When an O atom (bonded to 4 In; 3.98 Å from the defect) at interstitial H (charge +1; as a hydroxyl; nearest metals In at 2.6 Å, Ga at 2.6 Å, Ga at 2.7 Å, In at 2.9 Å and In at 2.9 Å) in a-InGaO (In:Ga = 3:1) is calculated with LAK on r²SCAN geometries (remark: such values missed their lab check; a learned potential made the glass), the ¹⁷O NMR quadrupolar coupling parameter C_Q is 3.06 MHz.
When ML GeTe (structure type: SnS) (uniform polarization reversal at fixed lattice) is calculated with HSE06 on r²SCAN+rVV10 geometries (remark: not checked against measurements; not at this method's own saddle), the polarization switching barrier is 85.56 meV per 4-atom cell.
We ran harmonic transition-state theory on rev-vdW-DF2 on the reaction RhCp(CO)2* → RhCp(CO)* + CO* on Rh(211) precovered with 11.2 H per nm² (1.78 nm² cell) (remark: this method missed its lab check on clean surfaces' barriers; an adsorbate's ring lies on the surface, and has nearly left its metal; may be too fast, as any rise to the separated fragments isn't counted) and found that its log10 k$_{fwd}$ (s⁻¹) at 200 °C is 10.9, its log10 k$_{fwd}$ (s⁻¹) at 300 °C is 11.3 and its log10 k$_{fwd}$ (s⁻¹) at 400 °C is 11.6.
We ran RPBE on S interface diffusion at the Rh(111) ∥ TaN(0001) CSL interface (WC-type TaN, N termination) (matched at 16:13 surface cells, rotated by 13.9°, TaN strained by 1.5% and 1.5%) (remark: the same calculation in r2SCAN missed its lab check; an idealized interface) and found that its energy penalty for substitutional occupancy by S relative to its most stable state there is 0.08 eV and its energy of substitutional S paired with an Rh-site vacancy, relative to the lowest-energy S state there is 0.00 eV.
When cyclo[C(CH$_3$)(NCH$_3$)N(CH$_3$)SiH]* + * → cyclo[C(CH$_3$)(NCH$_3$)N(CH$_3$)Si]* + H* over Co(0001) is calculated with rev-vdW-DF2 (remark: not checked against measurements), the reaction energy with each species adsorbed separately is -0.40 eV.
We ran r2SCAN meta-GGA on a substitutional F impurity at the O site adjacent to a substitutional Zr impurity at the La site (FO–ZrLa) in hexagonal La$_2$O$_3$ (charge +2, on the O site with 6 La at 2.73 Å) and found that its Bader atomic charge at a single O site (distance to defect centre: 4.3 Å) is -1.36 e and its Bader atomic charge at a single La site (distance to defect centre: 4.9 Å) is 2.09 e.
When a regular O atom near the interface of SiO2 on 4H-SiC(1-100) (2.0 Å into the amorphous SiO2 from interface 1, total charge +1, reaction: among the atoms of H in a bond of the channel, a step that breaks C-H and forms O-H) is calculated with HISS + transition-state theory with a kT/h prefactor (remark: one path at one site in one model; a more direct path may be much lower; the products have a lower arrangement; not checked against measurements), the log10(k$_{reverse}$ [s⁻¹]) at 125 °C, incl. ZPE is -5.9 and the log10(k$_{reverse}$ [s⁻¹]) at 400 °C, incl. ZPE is 2.0.
We ran r²SCAN+rVV10 on one Ar atom in a-Ta$_3$N$_5$ (at one cell's lowest site, centred 2.61 Å from the nearest atom of the undisturbed glass, closest contact Ar to N 2.70 Å, at rest) (remark: a learned potential made the glass; bonds of the glass change) and found that its net Bader charge of the argon atom is -0.04 e, its maximum host-atom displacement is 0.40 Å and its glass strain energy is 0.27 eV.
We ran r2SCAN meta-GGA on a substitutional S impurity at the C site adjacent to a missing Si atom (SC–VSi) in 4H-SiC (in its lowest form at each charge) (remark: not checked against measurements) and found that its V$_{rel}$ (q = -1, E$_F$ = VBM) is 8.0 Å³, its relaxation volume for q = -1, E$_F$ at the CBM is 7.7 Å³, its sensitivity of the defect formation energy to biaxial tensile strain in the (001) plane, charge state -1, electron chemical potential at the VBM is -136 meV/%, its strain sensitivity of the defect formation energy under [100] uniaxial tensile stress, signed minimum over orientations (q = -1, Fermi level at VBM) is -65 meV/% and its formation energy change per unit tensile strain under [100] uniaxial stress, highest value over orientations, q = -1, E$_F$ at the valence band maximum is -39 meV/%.
We ran ωB97M-V//ωB97X-D3(BJ) on the protonolysis reaction PtF$_6$ + (CH$_3$)$_3$CNH$_2$ → Pt((CH$_3$)$_3$CNH)F$_5$ + HF in the gas phase (remark: this method missed its lab check on transition metals' reaction enthalpies; a species has a lower, rearranged form; strong spin-orbit coupling is left out; a species is a high-lying triplet, not what would really form) and found that its enthalpy change from reactants to products at 298 K is -269.2 kJ mol⁻¹, its Gibbs free energy of the products relative to the reactants at 100 °C and 1 bar is -267.9 kJ mol⁻¹, its Gibbs free energy of the products relative to the reactants at 200 °C and 1 bar is -267.0 kJ mol⁻¹, its Gibbs free energy of the products relative to the reactants at 300 °C and 1 bar is -266.3 kJ mol⁻¹ and its Gibbs free energy of the products relative to the reactants at 400 °C and 1 bar is -265.7 kJ mol⁻¹.
When the bond scission of adsorbed Ni(PF$_3$)$_2$ that gives Ni(PF$_3$)* and PF$_3$* on the Al-terminated (100) surface of NiAl is calculated with harmonic transition-state theory on optB88-vdW//rev-vdW-DF2 (remark: the same calculation in rev-vdW-DF2 missed its lab check on barriers; the barrier may be far too high, as the top wasn't joined to the reactant; no saddle, as the path falls straight to the products), the log10 k$_{fwd}$ (s⁻¹) at 200 °C is 7.8, the log10 k$_{fwd}$ (s⁻¹) at 300 °C is 8.7, the log10 k$_{fwd}$ (s⁻¹) at 400 °C is 9.4 and the common logarithm of the rate constant of the back reaction in s⁻¹ per site, at 300 °C and unit coverages is -3.6.
When the formation of CH$_3$COOH and GeH$_2$F(OSiH$_3$) from CH$_3$C(O)OOH and GeH$_2$F(SiH$_3$) in aqueous solution (undissociated molecules at 1 mol/L in pure water, no explicit solvent) is calculated with PBE0-D3(BJ)/SMD//B3LYP-D4 (remark: checked against only a few measurements), the free energy of reaction ΔG$_r$ (T = 25 °C) is -427.1 kJ mol⁻¹.
When the gas-phase dissociation AgCl(PMe3) → AgCl + PMe3 is calculated with CCSD(T)//ωB97X-D3(BJ) (remark: not checked against measurements), the bond dissociation energy D_0 is 1.93 eV.
When the gas-phase abstraction Rh(acac)(cod) + CH3 → Rh(cyclo[CH2CH2CHCHCH2CHCHCH])(acac) + CH4 (acac: acetylacetonate, cod: 1,5-cyclooctadiene) is calculated with ωB97X-D3(BJ), the distance between the C and H atoms of the reacting bond in the first reactant is 1.11 Å, the C–H Mayer bond order in the first reactant (reacting bond) is 0.94, the Hirshfeld charge of Rh in the first reactant is 0.34 e and the q(C) at the reaction center of reactant 1 (Hirshfeld) is -0.07 e.
When the gas-phase dissociative ionization e⁻ + C5Me5H → C10H15 (SMILES [CH2]C1=C(C)C(C)C(C)=C1C) + H⁺ + 2 e⁻ (parent molecule: pentamethylcyclopentadiene) is calculated with CCSD(T)//ωB97X-D3(BJ), the 0 K thermochemical threshold energy is 17.26 eV.
When the reaction Al(N(CH3)2)I2* → Al(N(CH3)2)I* + I* on Al/Cu-terminated θ-CuAl2(101) is calculated with harmonic transition-state theory on r²SCAN+rVV10//rev-vdW-DF2 (remark: the same calculation in rev-vdW-DF2 missed its lab check on barriers), the log10 k$_{fwd}$ (s⁻¹) at 200 °C is 12.7, the log10 k$_{fwd}$ (s⁻¹) at 300 °C is 12.7, the log10 k$_{fwd}$ (s⁻¹) at 400 °C is 12.7, the common logarithm of the rate constant of the back reaction in s⁻¹ per site, at 300 °C and unit coverages is 11.9 and the common logarithm of the reaction probability per molecule striking the surface from the gas at 300 °C is 0.0.
When a N-on-O antisite defect adjacent to an O-on-N antisite defect (NO–ON) in sinoite (Si$_2$N$_2$O) (charge -1, spin 1/2, about C1 symmetry, nucleus: N with 3 Si at 1.72 to 1.75 Å, 1.75 Å from the atom with the most spin, the higher in isotropic coupling's size of 2 such) is calculated with r²SCAN on HSE06 geometries (remark: this charge is never the stable one), the quadrupolar coupling constant C$_Q$ for nitrogen-14 is -2.06 MHz and the Voronoi atomic spin population ρ is 0.063 electrons.
When an O atom (neighbours Ga at 1.91 Å (which has 4 O), Zn at 1.92 Å (4 O), Zn at 1.98 Å (4 O), Zn at 2.17 Å (4 O); 3.84 Å from the defect) at an O vacancy (charge 0; the missing O was bonded to 2 Ga and 1 Zn; nearest metals Ga at 1.5 Å, Ga at 1.7 Å, Ga at 3.5 Å, Ga at 3.6 Å and Zn at 3.6 Å) in amorphous Ga-Zn oxide (Ga:Zn = 1:1) (1 eV broadening, energy scale calibrated to ZnO's measured peak) is calculated with r²SCAN with half a core hole (remark: not checked against measurements; a learned potential made the glass; includes a lasting rearrangement of the glass), the absolute height of the 1st of 2 peaks in the oxygen K-edge absorption spectrum is 1.41 Mb and the peak absorption cross section at the oxygen K edge (2nd peak out of 2) is 0.52 Mb.
When Pbcn-HfO$_2$ containing 12.5 at.% Gd (cation basis) and 6.25 at.% F (anion basis) (stress-free, one quasi-random Hf28Gd4O60F4 cell) is calculated with r²SCAN+rVV10 (remark: not checked against measurements), the ΔE relative to the polar Pca2_1 phase is 62.6 meV per formula unit.
We ran DD-RSH-CAM on a substitutional Mg impurity at the Si site (MgSi) in zircon-type ZrSiO$_4$ (remark: this charge state isn't settled) and found that its nearest-neighbor Mg-O distance (charge state +1) is 1.82 Å, its off-centre displacement of the Mg atom at charge +1 is 1.59 Å, its nearest-neighbor Mg-O distance (charge state -2) is 1.86 Å and its off-centre displacement of the Mg atom at charge -2 is 0.00 Å.
We ran r²SCAN+rVV10 on rescaled rev-vdW-DF2 geometries on B diffusion away from the bulk at the Si-terminated NiSi$_2$(111) surface (2.0 B atoms/nm², from its most stable site up to 2.58 Å deep to that on the surface) (remark: not checked against measurements; a host atom moved far off its site; metastable, as a structure with a displaced host atom lies lower; a lower route may have been missed; a lower minimum on the inner side makes the barrier from there higher; the saddle leads to a state with a displaced host atom) and found that its overall classical barrier height (ZPE excluded) is 0.44 eV.
When (Ga, Y)-codoped AlN in the rocksalt structure (4.17% and 4.17% of cation sites, respectively) (stress-free, one quasi-random Al44Ga2Y2N48 cell) is calculated with r²SCAN+rVV10, the mean q$_B$(Al) is 2.54 e, the mean q$_B$(Y) is 1.97 e, the mean q$_B$(Ga) is 1.77 e and the mean q$_B$(N) is -2.48 e.
When an O atom (bonded to 4 Zn; 3.22 Å from the defect) at an O vacancy holding one H (charge -1; as H on metal; the missing O was bonded to 4 Zn; nearest metals Zn at 1.7 Å, Zn at 1.7 Å, Zn at 1.9 Å, Zn at 2.3 Å and Zn at 3.2 Å) in a-InZnO (In:Zn = 1:2) is calculated with LAK on r²SCAN geometries (remark: such values missed their lab check; a learned potential made the glass; it may ionize in a larger cell; metals trap two of the electrons, and in HSE06 such forms are almost never as stable as charge +1; the sign means little, as η is near 1), the ¹⁷O NMR quadrupolar coupling parameter C_Q is -1.17 MHz.
When B on Ge's site next to interstitial F in zinc-blende SiGe (F-43m) (an ordered alloy, charge -1, spin 1/2, about Cs symmetry, nucleus: Si with 4 Ge at 2.39 to 2.40 Å, 5.51 Å from the atom with the most spin) is calculated with HSE06 hybrid DFT (remark: this charge is never the stable one; probably depends on the cell's size; the isotropic part lacks core polarization), the isotropic HFCC of ²⁹Si is -48.4 MHz and the ²⁹Si dipolar hyperfine coupling T (A∥ = a$_{iso}$ + 2T) is -3.25 MHz.